Y2Ba2O5 (Ima2) was studied in r2SCAN+D3(BJ)-ATM, where its CBM effective mass equals 0.56 m₀.
Within mBJ, Sn2CdMgP2As2 (P1) is found to have a CBM effective mass of 0.12 m₀.